Calculated properties

r²SCAN gives an O atom (bonded to 2 In and 1 Ga at 1.93 to 2.10 Å) in low-density amorphous structure of InGaZnO4 at 4.75 grams per cubic centimetre (defect-free, quenched sample 3) (remark: such values missed their lab check; a learned potential made the glass) a ¹⁷O quadrupolar coupling constant C_Q of 5.48 MHz and an EFG tensor asymmetry of 0.27.